Computed values

| Crystal | Theory | log10(kf/s⁻¹) at 200 °C | log10(kf/s⁻¹) at 300 °C | log10(kf/s⁻¹) at 400 °C | log10 of the reactive sticking coefficient at 300 °C |
|---|---|---|---|---|---|
| the reaction Ru(C2H5)Cp(CO)2* → Ru(cyclo[CCHCHCHCH])(C2H5)(CO)2* + H* on Ru(10-11) | harmonic transition-state theory on RPBE//rev-vdW-DF2 | 8.9 | 9.5 | 10.0 | -4.2 |